compound & space group & method & computed smallest valence-to-conduction band gap at the same k-point [eV] \\
\hline
PbZrN2 & R-3m & DFT (r2SCAN) & 1.342 \\
BaNbO$_6$PbSc & #146 & SOGGA & 2.749 \\